Within r²SCAN, BaZn2Ga3 (P6/mmm, hexagonal) is found to have a magnitude of the Zn quadrupole coupling constant of 10.9 MHz, a highest ν_NQR(Zn) of 3.28 MHz, an EFG Vzz (Ga) of 2.66 ×10²¹ V/m², an asymmetry parameter η of the Ga EFG tensor of 0.91, a magnitude of the Ga quadrupole coupling constant of 11.0 MHz and a highest ν_NQR(Ga) of 6.21 MHz.
Within r2SCAN+U, La2NiInO6 (P21/c, monoclinic) is found to have a magnitude of the Ni quadrupole coupling constant of 12.5 MHz, a highest ν_NQR(Ni) of 6.27 MHz, an EFG Vzz (In) of -7.33 ×10²¹ V/m², an asymmetry parameter η of the In EFG tensor of 0.29, a magnitude of the In quadrupole coupling constant of 137 MHz and a highest ν_NQR(In) of 22.6 MHz.
Within r²SCAN, Mn2Fe5AlB2 (P4/mbm, tetragonal) is found to have a magnitude of the Al quadrupole coupling constant of 0.875 MHz, a highest ν_NQR(Al) of 0.262 MHz, an EFG Vzz (B) of -0.38 ×10²¹ V/m², an asymmetry parameter η of the B EFG tensor of 0.47, a magnitude of the B quadrupole coupling constant of 0.373 MHz and a highest ν_NQR(B) of 0.193 MHz.
Within r²SCAN, Pd4In3Ga (R3, rhombohedral) is found to have a magnitude of the Ga quadrupole coupling constant of 31.6 MHz and a highest ν_NQR(Ga) of 15.8 MHz.
Rb4VTe4 (P42/nmc, tetragonal) was studied in r2SCAN+rVV10, where its magnitude of the V quadrupole coupling constant equals 6.85 MHz, its highest ν_NQR(V) equals 1.47 MHz, its EFG Vzz (Te) equals 9.85 ×10²¹ V/m² and its asymmetry parameter η of the Te EFG tensor equals 0.58.
Tl2CuMgCl5 (Cmc21, orthorhombic) was studied in r2SCAN+rVV10, where its magnitude of the Mg quadrupole coupling constant equals 2.59 MHz and its highest ν_NQR(Mg) equals 0.725 MHz.
KYbS2 (R-3m, rhombohedral) was studied in r²SCAN, where its magnitude of the S quadrupole coupling constant equals 2.79 MHz and its highest ν_NQR(S) equals 1.40 MHz.
Within r²SCAN, tavorite-type LiMg(SO4)F is found to have a magnitude of the S quadrupole coupling constant of 0.996 MHz, a highest ν_NQR(S) of 0.543 MHz, an EFG Vzz (F) of -4.23 ×10²¹ V/m² and an asymmetry parameter η of the F EFG tensor of 0.74.